First-principles data

[HSE06 hybrid DFT] trigonal Sn2CoAuPd [P3m1, no. 156]: bulk modulus = 131 GPa
[HSEsol+SOC] monoclinic SnCu2MgSe3Te [Cm, no. 8]: theoretical smallest direct gap = 0.846 eV, hole mass (harmonic mean over directions) = 0.228 m_e
[DFT (PBEsol)] tetragonal Ag2AuPt [P4mm, no. 99]: density of states within about 0.2 eV of the Fermi level = 0.379 states/eV per atom, mean Fermi velocity = 8.550 10⁵ m/s, shear modulus (Hill average) = 42.25 GPa, Young's modulus (Hill average) = 116.8 GPa, elastic constant C11 = 242.1 GPa, elastic constant C12 = 111.4 GPa
[r2SCAN meta-GGA] tetragonal ZrCu4S4 [I-42m, no. 121], (110) plane strained biaxially by +1.6%: lattice constant a = 5.557 Å, lattice constant c = 10.91 Å, density = 4.669 g/cm³, mean distance to the nearest neighbour = 2.344 Å, shortest distance from Zr to its first shell of neighbours = 2.405 Å, longest distance from Zr to its first shell of neighbours = 2.421 Å
[PET-OMAD-S (machine-learned potential)] tetragonal AlCuSe2 [P42/m, no. 84]: formation energy = -0.47 eV per atom
[r2SCAN+D3(BJ)] trigonal HfSi4C5 [P3m1, no. 156]: theoretical smallest direct gap = 1.646 eV
[HSE06 hybrid DFT] Ta2Pt2In [I4/mmm]: formation energy = -0.59 eV per atom
[DFT (PBEsol)] KLiO [Cmce]: lowest optical phonon at the zone centre (negative if imaginary) = -25.94 cm⁻¹, mean electronic relative permittivity = 3.087, long-wavelength refractive index (mean over directions) = 1.757